Formula	System	Method	Remark	Result
Ge(001)-(2×1) with no spectator adsorbates around the reaction site	reaction SnH2* → Sn* + H2(g) (elimination from an adsorbed fragment; the group's H leaves with one of its own H atoms) bridging neighbouring atoms of two dimers in one row (Ge and Ge), 2.56 nm² cell	rev-vdW-DF2//r2SCAN+rVV10	not checked against measurements; a state with two lone dangling bonds may have a lower, spin-polarized form; the surface rearranged as it relaxed	activation barrier 0.74 eV; reverse barrier (from the adsorbed products) 0.88 eV
(101)-oriented α-cristobalite SiO$_2$ with 4.9 single surface silanol groups per square nanometer	etch step (*O)SnF3 + HF(g) → *OH + SnF4(g) (HF breaking the last Sn-O back bond; once the site has reacted with 2 HF; Sn in place of the reacting Si atom; the site also has a dative bond to *OH), 1.63 nm² cell	RPBE//r2SCAN+rVV10	r2SCAN+rVV10 missed its lab check on barriers	activation barrier (from the adsorbed state) 1.01 eV; transition-state energy (relative to the separated reactants) 0.63 eV; reverse barrier (from the adsorbed products) 0.52 eV; overall barrier (largest rise from any state to a later one, desorption included) 1.01 eV
(10-10)-oriented β-Si$_3$N$_4$ covered by NH$_2$ and NH species at respective areal densities of 4.5 and 4.5 per nm²	etch step (*N)3SiF + HF(g) + NH3(g) → (*N)2SiF2 + *NH + NH3(g) (HF breaking the Si-N back bond, with NH3 as the proton's relay), 1.32 nm² cell	HSE06-D3(BJ)//r2SCAN+rVV10 with a ωB97M-V cluster correction	r2SCAN+rVV10 missed its lab check on barriers	activation barrier (from the adsorbed state) 1.27 eV; transition-state energy (relative to the separated reactants) -0.04 eV; reverse barrier (from the adsorbed products) 0.70 eV
F-terminated Si(100)-(2×1) (one F per dimer atom)	etch step F2(g) → F (on a further Si) + F (on the site's neighbour Si and the site's own Si), with the surface's Si-Si (the named bond) parted (the first reaction of F2 near the Si-Si back bond of (*Si)2(*SiF)SiF; biaxially strained by -2%), 1.14 nm² cell	HSE06-D3(BJ)//r2SCAN+rVV10	r2SCAN+rVV10 missed its lab check on barriers; another bond may react more easily; its electronic state is in doubt	activation barrier (from the adsorbed state) 0.03 eV; transition-state energy (relative to the separated reactants) 0.04 eV; reverse barrier 5.46 eV; overall barrier (largest rise from any state to a later one) 0.04 eV